Calculated properties

## B2 ScIr, crystal structure from r2SCAN
LAK results
ballistic conductance per area (across the (001) plane): 0.186 ×10¹⁵ S/m²
ballistic conductance per area (across the (110) plane): 0.202 ×10¹⁵ S/m²
ballistic conductance per area (across the (111) plane): 0.203 ×10¹⁵ S/m²

## amorphous 1:3:2 indium-gallium-zinc oxide, O atom (bonded to 1 In, 1 Ga and 2 Zn; 2.53 Å from the defect) at an O vacancy (charge 0; the missing O was bonded to 1 In and 2 Ga; nearest metals Ga at 1.5 Å, Ga at 1.6 Å, In at 2.7 Å, Zn at 3.3 Å and In at 3.5 Å)
LAK on r²SCAN geometries results
remark: such values missed their lab check; a learned potential made the glass
quadrupole coupling C_Q of ¹⁷O: 2.23 MHz

## interstitial O at the metastable form of the coincidence interface of Si-terminated NiSi2(111) with N-terminated TiN(111), 0.88 nm² of interface per solute atom, surface cell ratio 7:12, relative rotation 10.9°, residual TiN strain -2.8% / -2.8%
RPBE results
remark: the same calculation in r2SCAN missed its lab check; an idealized interface, with no sites tried inside the TiN; the clean interface may be only metastable; a lower, rearranged form isn't counted; the fracture surfaces are metastable; a lower, rearranged form on a fracture surface isn't counted; the conductor would break within itself first
Rice-Wang change in the work of separation per solute atom (negative if embrittling) (solute on the NiSi2 fracture surface): -0.61 eV

## splitting of adsorbed CO2 into adsorbed CO and one O adatom on the Si-terminated (112) face of tetragonal MoSi2 precovered with oxygen at an areal density of 7.3 atoms/nm², supercell area of 1.24 nm²
RPBE//rev-vdW-DF2 results
remark: not checked against measurements; the surface itself rearranges; the layer rearranges into a lower form than its reference; the layer has a lower arrangement that the search missed; may include a further rebuilding of the surface
reaction energy (each species adsorbed separately): -0.78 eV

## Al3Sc (Pm-3m), L12 structure, in shear on (111) along [11-2], other stresses relaxed
RPBE results
remark: not checked against measurements
engineering shear strain at the peak stress: 21 %

## SiBr4/HfSi(210) (Si termination, lattice parameters b < c < a)
r²SCAN+rVV10//rev-vdW-DF2 results
remark: the same calculation in rev-vdW-DF2 missed its lab check on binding energies
harmonic free energy of adsorption at 10 Pa (200 °C): 0.37 eV
harmonic free energy of adsorption at 10 Pa (300 °C): 0.62 eV
harmonic free energy of adsorption at 10 Pa (400 °C): 0.86 eV

## [Al(H2PO2)(H2O)5]²⁺(aq), octahedral, singlet, ligand bound by 1 O; ligand, in any protonation state: hypophosphite
ωB97M-V/SMD//B3LYP-D4 with 12 explicit outer waters results
total intrinsic atomic orbital charge on the outer waters: 0.68 e

## the gas-phase dissociation CHFCl → CFCl + H
ωB97M-V//ωB97X-D3(BJ) results
remark: not checked against measurements
bond dissociation energy at 0 K: 3.16 eV

## wurtzite AlN with La on 16.7% of the cation sites, stress-free, one quasi-random Al40La8N48 cell, single domain
PBEsol results
remark: not checked against measurements
elastic constant C11: 268 GPa
elastic constant C12: 129 GPa
elastic constant C13: 104 GPa
elastic constant C33: 284 GPa
elastic constant C44: 73 GPa

## gaseous ZrC17H34O6 in the saturated vapor over solid Zr2(C8H13O3)2(OiPr)6 (C8H13O3 has SMILES CC([O-])=CC(=O)OC(C)(C)C), crystalline molecular solid, P-1 symmetry, primitive-cell Z = 2
r²SCAN+rVV10//rev-vdW-DF2 results
remark: the same calculation in rev-vdW-DF2 missed its lab check on differences between like compounds; melting and decomposition are ignored; a very soft mode may overstate the entropy and pressure
mole fraction (at the temperature where the vapor pressure is 1 Torr): 0.46

## amorphous ternary oxide containing indium and zinc in a mole ratio of 2 to 1, O atom (bonded to 3 In and 1 Zn; 3.84 Å from the defect) at interstitial H (charge -1; as H on metal; nearest metals In at 1.9 Å, In at 1.9 Å, In at 3.0 Å, In at 3.1 Å and In at 3.4 Å)
LAK on r²SCAN geometries results
remark: such values missed their lab check; a learned potential made the glass; the structure isn't a minimum in HSE06; usually not the lowest form at this charge
quadrupole coupling C_Q of ¹⁷O: -2.43 MHz

## CHC_ad → CH_ad + Cad step on the Al-terminated γ-TiAl(110) slab
harmonic transition-state theory on r²SCAN+rVV10//rev-vdW-DF2 results
remark: the same calculation in rev-vdW-DF2 missed its lab check on barriers; the slab's lower magnetic state isn't used
log10 of the forward rate constant in s⁻¹ (200 °C): 3.3
log10 of the forward rate constant in s⁻¹ (300 °C): 5.0
log10 of the forward rate constant in s⁻¹ (400 °C): 6.3
log10 of the backward rate constant in s⁻¹ (300 °C, per site at unit coverages): 2.3

## SiClI_ads → SiCl_ads + I_ads step on the Ru/Si-terminated surface of CsCl-type RuSi(110)
harmonic transition-state theory on RPBE//rev-vdW-DF2 results
log10 of the forward rate constant in s⁻¹ (200 °C): 11.3
log10 of the forward rate constant in s⁻¹ (300 °C): 11.5
log10 of the forward rate constant in s⁻¹ (400 °C): 11.6
log10 of the backward rate constant in s⁻¹ (300 °C, per site at unit coverages): 8.8

## amorphous In-Ga-Zn oxide (In:Ga:Zn = 2:1:2), In atom (bonded to 6 O; 2.91 Å from the defect) at interstitial H (charge -1; as a hydroxyl; nearest metals Ga at 2.3 Å, In at 2.4 Å, Zn at 2.7 Å, In at 2.7 Å and Zn at 2.8 Å)
r²SCAN results
remark: not checked against measurements; a learned potential made the glass; it may ionize in a larger cell; metals trap two of the electrons, and in HSE06 such forms are almost never as stable as charge +1; without the cell's charged background, about 0.2 eV higher per unit of positive charge; with the core hole its sign may differ
initial-state In 1s binding-energy shift (relative to its element's mean in the defect-free film): 0.20 eV
initial-state In 1s binding-energy shift (relative to the same atom without the defect): 0.03 eV

## gaseous ScBr3, name: scandium tribromide
ωB97M-V without VV10//ωB97X-D3(BJ) results
remark: not checked against measurements
mean static electronic polarizability: 14.9 Å³

## reaction SiH3OC(CH3)(CHC(CH3)(O))* → SiH2OC(CH3)(CHC(CH3)(O))* + H* on Sc/Si-terminated ScSi(010) (axes c < a < b)
RPBE//rev-vdW-DF2 results
remark: it probably has a faster way to split
energy of the transition state relative to the gas-phase reactant: -1.20 eV